Crystal & System & Method & Minimum Cu-Mo distance from the solute [Å] & Q_Bader(Cu solute) [e] & V_Vor(Cu solute) [Å^3] \\
\hline
Cu at the Σ5 (001) twist GB in bcc Mo & most stable site, one solute atom per 0.99 nm² & DFT-r2SCAN & 2.53 & -0.55 & 15.1 \\